Simulation summary

According to DFT (r2SCAN), a V_P^{0} center in Ca2Cu2PAs (P-6m2, No. 187) (periodic cell with 24 atoms) (remark: doubtful) has an average DOS within approximately ±0.4 eV of the Fermi level of 0.239 states/eV per atom.